{"compound": "CH3NC(CH3)(O)NCH3* → Me-amd* + O* on the Ru(10-15) surface", "system": "Me-amd: N,N'-dimethylacetamidinate", "method": "r2SCAN+rVV10//rev-vdW-DF2", "remark": "not checked against measurements", "reaction energy for separately adsorbed reactants and products [eV]": -1.32}
{"compound": "transfer of the CH3C(CH2)(CH3)N ligand from adsorbed Mo(CH3C(CH2)(CH3)N) to the Mo(111) surface, giving Mo* and CH3C(CH2)(CH3)N*", "method": "optB88-vdW//rev-vdW-DF2", "remark": "this method puts whole depositions too far uphill", "reaction energy for separately adsorbed reactants and products [eV]": 0.18}